DFT results

Formula	Symmetry	System	Functional	Remark	Work function φ [eV]
CoMnVSi	No. 216	(110) surface plane, 7.9 Å film	r²SCAN	doubtful	4.67
AuCa6Sb2	-	(10-10) film, about 14 Å thick (on the ordered crystal's own axes), with Sr for the outermost Ca	GGA-PBEsol	-	2.41
discandium carbide	No. 164	(10-10) surface plane, 11.4 Å film	MS-PBEl	-	2.72
Cu4Ni	No. 139	(101) surface plane, 9.9 Å film	r2SCAN+rVV10	-	4.65
NiTi	P21/m	(001) surface, 9.3 Å film	r²SCAN	-	3.98
InCu2Pt3	No. 65	(010) surface plane, 12.1 Å film	r²SCAN	-	4.80
Cu2PtMn	No. 139	(100) surface plane, 5.5 Å film	HSE06	-	4.36
Nb2Ta	-	(001) film, about 10 Å thick, with Hf for the outermost Nb	r²SCAN	-	3.51
Zn2Pt2Ba	No. 139	(100) surface plane, 8.6 Å film	HSE12s	-	3.31
GaPtBa	No. 129	(100) surface plane, 9.3 Å film	HSE12s	-	2.80
ZnAuGe	No. 216	(110) surface plane, 4.3 Å film	r2SCAN+SOC	-	4.66
CoRu2Sc3	-	(110) film, about 9 Å thick ({110} on the underlying cubic axes), with Mg for the outermost Co	r²SCAN	-	4.09
BiSnCs	No. 186	(10-10) surface plane, 7.9 Å film	vdW-DF-C09	-	3.11
NiHfGe2	No. 129	(100) surface plane, 5.7 Å film	SOGGA	-	4.43
NiCo4Ru	No. 38	(110) surface plane, 4.3 Å film	r²SCAN	-	4.49
AlYLaMg	No. 216	(110) surface plane, 10.6 Å film	HSE06	-	3.46
Ag3SiTe4	No. 31	(110) surface plane, 11.3 Å film	HSE03	-	5.37
Cu5CoY6	No. 71	(001) surface plane, 14.4 Å film	r²SCAN	-	3.18
Ta5W4Ru	P4/mmm	(110) surface, 9.0 Å film	r²SCAN	-	4.79
SnPbTe2	No. 166	(11-20) surface plane, 6.7 Å film	GGA-PBEsol	-	4.27
V2Ti2ZrN5	No. 139	(001) surface plane, 10.6 Å film	optB88-vdW	-	3.39
WNbTa2C3	No. 160	(11-20) surface plane, 7.7 Å film	vdW-DF-cx	-	3.73
Al4Sc5La	No. 123	(101) surface plane, 13.2 Å film	rev-vdW-DF2	-	3.63
Mo6Ti	No. 69	(100) surface plane, 4.7 Å film	HSE06	-	3.76